Calculated properties

Rh(CH2CHCHCH2)* on Rh(100) | optB88-vdW//rev-vdW-DF2 (remark: the same calculation in rev-vdW-DF2 missed its lab check) | formation energy referenced to solid Rh and gas-phase CH4 and H2 2.97 eV